We ran DFT (r2SCAN) on wurtzite-derived zinc titanium nitride and found that its cell volume per atom is 12.0 Å^3/atom.